Calculated properties

| Formula | Symmetry | Case | Functional | Result |
|---|---|---|---|---|
| CuMg$_{2}$GeO$_{4}$ | No. 8 | +0.75% strain applied along the [001] axis | rev-vdW-DF2 | longest distance from Mg to its first shell of neighbours 2.152 Å; mean transverse strain -0.162 % |
| Ag$_{2}$Mg$_{3}$Li$_{3}$ | No. 38 | (001) in-plane biaxial strain of +1% | PBEsol | longest distance from Mg to its first shell of neighbours 3.054 Å; strain normal to the (001) plane -0.698 % |
| SnCd$_{2}$MgO$_{4}$ | No. 38 | -1% strain applied along the [010] axis | r2SCAN+D3(BJ) | longest distance from Mg to its first shell of neighbours 2.040 Å; mean transverse strain 0.261 % |
| ZnHg$_{2}$MgO$_{4}$ | No. 47 | under an applied pressure of 16 GPa | r²SCAN | longest distance from Mg to its first shell of neighbours 2.246 Å; change in volume -8.326 % |
| ZnMg$_{3}$O$_{4}$ | No. 65 | (001) in-plane biaxial strain of -1% | PBEsol | longest distance from Mg to its first shell of neighbours 2.109 Å; strain normal to the (001) plane 0.560 % |
| Mg3FeSi2O8 | Pmc21 | +2% biaxial strain in the (001) plane | r²SCAN | longest distance from Mg to its first shell of neighbours 2.235 Å; strain normal to the (001) plane -1.633 % |
| HgMgF$_{4}$ | No. 65 | - | PBE | longest distance from Mg to its first shell of neighbours 2.076 Å |
| Zn$_{2}$SnMgO$_{4}$ | No. 12 | under an applied pressure of 4 GPa | r²SCAN | longest distance from Mg to its first shell of neighbours 2.129 Å; change in volume -3.558 % |
| Mg3Hg3Se5S | Cm | +1.5% biaxial strain in the (001) plane | PBE | longest distance from Mg to its first shell of neighbours 2.645 Å; strain normal to the (001) plane -1.205 % |
| Al$_{4}$Zn$_{3}$Mg$_{3}$N$_{8}$ | No. 5 | +1.5% strain applied along the [010] axis | r²SCAN | longest distance from Mg to its first shell of neighbours 2.306 Å; mean transverse strain -0.626 % |
| TiMgGeO$_{5}$ | No. 38 | - | PBEsol | longest distance from Mg to its first shell of neighbours 2.262 Å |
| clinopyroxene MgGeO$_{3}$ | - | under an applied pressure of 3 GPa | PBE | longest distance from Mg to its first shell of neighbours 2.188 Å; change in volume -2.548 % |
| Mg$_{4}$Se$_{3}$Te | No. 8 | (001) in-plane biaxial strain of +3% | PBEsol | longest distance from Mg to its first shell of neighbours 2.779 Å; strain normal to the (001) plane -3.559 % |
| β-NaFeO2-type MgSiN$_{2}$ | - | (001) in-plane biaxial strain of +0.8% | PBE | longest distance from Mg to its first shell of neighbours 2.142 Å; strain normal to the (001) plane -0.450 % |
| ZnMg$_{5}$O$_{6}$ | No. 10 | -3.6% strain applied along the [001] axis | PBE | longest distance from Mg to its first shell of neighbours 2.124 Å; mean transverse strain 0.708 % |
| Zn$_{5}$MgO$_{6}$ | No. 8 | -1.2% strain applied along the [100] axis | PBE | longest distance from Mg to its first shell of neighbours 1.995 Å; mean transverse strain 0.412 % |